DFT results

TiCoAgAl (P4mm), -3.6% biaxial strain in the (001) plane, other dimensions held by PBEsol -> calculated E_gap 0.00 eV
rhombohedral SrAl₂TiO₆ (R32) by vdW-DF -> calculated E_gap 1.76 eV
monoclinic ordered Ga₀.₈Al₀.₂As (Cm), -2% uniaxial strain along [010] by PBE0@PBE -> calculated E_gap 1.78 eV; vs lab value: Ga0.8Al0.2As (alloy, F-43m): band gap 1.7 eV (film, host layers of quantum well solar cell)
cubic SrZrFe₄ (F4̄3m), at 12 GPa by revPBE -> calculated E_gap 0.00 eV
orthorhombic BC₂N (Pmm2) by GW (G0W0 from PBE) -> calculated E_gap 2.98 eV; vs lab value: BC2N (phase not stated): band gap 2.1 eV (indirect, high-resolution EELS)
tetragonal Pd₃Ni₄Ge₄Si (I4mm), +1% biaxial strain in the (001) plane by PBEsol -> calculated E_gap 0.00 eV
InGaSeTe (P-6m2), at 2 GPa by PBE -> calculated E_gap 0.00 eV
hexagonal FeS (P6₃/mmc) by LDA (VWN) -> calculated E_gap 0.00 eV; vs lab value: FeS (phase not stated): band gap 0.1 eV
K2CaH2Cl2 (P4/mmm) by GW (G0W0 from PBE) -> calculated E_gap 6.56 eV
cubic ordered Ta₀.₂₅Nb₀.₇₅ (Fm3̄m), +1% biaxial strain in the (001) plane by LDA -> calculated E_gap 0.00 eV
rhombohedral GaSc₃O₆ (R3) by AM05 -> calculated E_gap 4.31 eV
FeCoNiPt (P4/mmm), on the lattice of FePdNiPt by WC -> calculated E_gap 0.00 eV
tetragonal PbHfSb₂S₂ (P4mm) by HSE06 -> calculated E_gap 0.00 eV
rhombohedral GaSc₂In₂N₅ (R3m) by PBE -> calculated E_gap 1.56 eV
AlN, +0.75% shear strain between [0001] and [1-100] by AM05 -> calculated E_gap 4.23 eV; vs lab value: unstrained AlN (P63mc): band gap 6.02 eV (298 K, direct)
L10 NiCu (P4/mmm), -0.5% uniaxial strain along [110] by PBEsol -> calculated E_gap 0.00 eV